Calculated properties

[r2SCAN+rVV10] polar orthorhombic (Pca21) HfO2 with Er on 18.8% of the cation sites and compensating vacancies on 4.69% of the O sites, stress-free, one quasi-random Hf26Er6O61 cell, single domain, axis 1 the long one and 3 along the polarization as counted from fluorite (remark: the polar phase is strongly distorted): clamped-ion elastic constant C33 = 444 GPa